Simulation summary

Compound, Symmetry, Case, Theory, Remark, Energy of formation [eV per atom]
cadmium dichloride (CdCl2), -, 2D form, r²SCAN+D3(BJ), -, -1.33
ordered MnAs0.5P0.5, "Pmc21, no. 26", 1 + 1 superlattice, DFT-PBEsol, -, -0.50
chalcopyrite-type zinc tin antimonide, -, -, DFT-PBEsol, -, -0.02
Ni2BC, "Pmma, no. 51", 1 + 1 superlattice, DFT-PBE, doubtful: it includes the strain energy of another functional's geometry, 0.30
Ba6PNBi2, "P-3m1, no. 164", 1 + 1 superlattice, DFT-PBE, -, -0.80
Zr2NiPtGe2, P-4m2, 3 + 3 superlattice, PET-OMat-S (machine-learned potential), -, -0.87
AlCo2W, "P4/mmm, no. 123", -, rSCAN, doubtful: it includes the strain energy of another functional's geometry, -0.02
CuPtRuTi, "Pmmm, no. 47", -, DFT-PBE, doubtful: it includes the strain energy of another functional's geometry, -0.46